Calculated properties

* insertion reaction SiH2I2 + GeH2 → GeH2ISiH2I in the gas phase: ωB97X-D3(BJ) net atomic charge of Si in the product from Hirshfeld population analysis 0.19 e, net atomic charge of Ge in the product from Hirshfeld population analysis 0.19 e